Computed values

gas-phase FeI(CO)3⁺ production via e⁻ + FeI(CO)4 → FeI(CO)3⁺ + CO + 2e⁻ by B2GP-PLYP-D3(BJ)//ωB97X-D3(BJ) (remark: not checked against measurements; a ground state's spin is unsure) → E_th (thermochemical, 0 K) 9.91 eV
gas-phase B(NCO)2⁺ production via e⁻ + B(NCO)3 → B(NCO)2⁺ + NCO + 2e⁻ by r²SCAN-D4//ωB97X-D3(BJ) (remark: not checked against measurements) → E_th (thermochemical, 0 K) 12.17 eV
the 180° domain wall on (10-10) in R3c LiNbO3, the X wall, at +2% biaxial strain across the polar axis by r²SCAN+rVV10 (remark: not checked against measurements) → polarisation change across the domain wall 158.5 μC/cm², excess thickness due to the domain wall -1 pm, largest Bloch-like polar displacement in the wall 0.000 Å
tantalum- and nitrogen-doped tetragonal HfO2 (space group P42/nmc) with Ta on 12.5% of the cation sites and N on 6.25% of the anion sites, σ = 0, single SQS configuration, Hf28Ta4O60N4 by r²SCAN+rVV10 (remark: the tetragonal cell is distorted, and is tetragonal only on average) → mean Born effective charge on Ta atoms 5.91 e, mean Born effective charge on Hf atoms 5.28 e, mean Born effective charge on O atoms -2.65 e, mean Born effective charge on N atoms -3.11 e
the reactant complex of the gas-phase ligand exchange Rh(CH2CHCH2)(CO)2 + Zn(C2H5)2 → Rh(C2H5)(CO)2 + Zn(CH2CHCH2)(C2H5), singlet by ωB97X-D3(BJ) → length of the Rh–C bond that is cleaved in the reaction 2.17 angstrom, Rh-C Mayer bond order (bond broken by the reaction) 1.60, length of the Zn–C bond that is cleaved in the reaction 1.97 angstrom, Zn-C Mayer bond order (bond broken by the reaction) 0.97, separation of the rhodium and carbon atoms between which the reaction forms a bond 3.68 angstrom, Rh-C MBO (bond formed on reaction) 0.00
bare Mo(110), surface Mo atom (bonded to 10 Mo, and to Cl and Hf of the adsorbate; 0.1 Å above the adsorbate-free surface's top heavy atom; one of 4 alike) beside intact adsorbed HfCl4, coverage 0.89 per nm² by r²SCAN+rVV10 → min. Mo-Mo bond distance 2.70 angstrom, longest Mo–Mo bond 3.23 angstrom, length of the Mo-Cl bond to the adsorbed species 2.55 angstrom, length of the Mo-Hf bond to the adsorbed species 2.81 angstrom
cubic BAs (F-43m), O on As's site, charge +1, O relaxed off the site, no free-carrier scattering by r²SCAN + T-matrix and Boltzmann transport (remark: this method missed its lab check on dopants that give free carriers; rough, as it's largely extrapolated to long waves) → lattice thermal conductivity at 300 K for a defect concentration of 1 × 10²¹ cm⁻³ 33.0 W/(m K)
baddeleyite-type HfO2, complex of a Zr-on-Hf substitution and H at an interstitial site, charge state +1, C1 symmetry by DFT-r2SCAN → hydrogen–oxygen bond distance in the defect center 0.979 angstrom, H···O distance from the defect H atom to the nearest acceptor it points toward 1.927 angstrom, net μ_spin 0 Bohr magnetons
the gas-phase reaction Ge(SMe)4 → Ge(SMe)3 + SMe by PBE0-D3(BJ) → reactant Ge-S distance to the leaving group 2.210 angstrom, total Wiberg-Mayer bond order to the leaving ligand 0.92, relaxed bond stiffness (inverse compliance) of the bond being cleaved 212 N/m, Σq_Bader over the atoms of the leaving ligand, reactant state -0.37 e, non-ZPE-corrected dissociation energy to fragments in their unrelaxed geometries 311 kJ/mol
bare Ta(110), ordered monolayer of the phosphonic acid C4H11O3P (R-PO(OH)2 → RPO3H* + ½ H2, R = butyl), 3.72 molecules per nm², 2 per cell by r²SCAN+rVV10 on rev-vdW-DF2 geometries (remark: this kind of calculation missed its lab check; such changes were mostly too negative) → work function difference (coated minus uncoated) -2.57 eV
ferroelectric orthorhombic ZrO2, Bi-on-Zr substitution, using elemental reference phases for the atomic chemical potentials by r²SCAN with HSE06 band edges (remark: not checked against measurements) → formation energy with the Fermi level at midgap 7.99 eV, q minimizing the formation energy E_f(q) at E_F = E_g/2 above the VBM -1 e
gas-phase reaction IrO2Br2⁻ → IrO2Br⁻ + Br by ωB97M-V//ωB97X-D3(BJ) (remark: not checked against measurements; unsure, as CCSD(T) disagrees) → reaction energy for dissociation at 0 K 2.29 eV